Computed values

SCAN+rVV10 predicts that Ga2MgO4 (R3m, no. 160) (remark: doubtful: it includes the strain energy of another functional's geometry) has a formation energy of -2.44 eV per atom.
r²SCAN gives Sc4PAsSb2 (P2/m) a lattice constant a of 6.850 Å, a lattice constant b of 3.957 Å, a lattice constant c of 7.008 Å, a density of 4.894 g/cm³, a mean distance to the nearest neighbour of 2.767 Å and a β of the conventional cell of 109.0 °.